## CoZr<sub>4</sub>N<sub>5</sub> in No. 87, spins antiparallel between neighbouring (110) planes
HISS results
remark: doubtful: it includes the strain energy of another functional's geometry
energy relative to the ferromagnetically initialized state: 37.62 meV per Co atom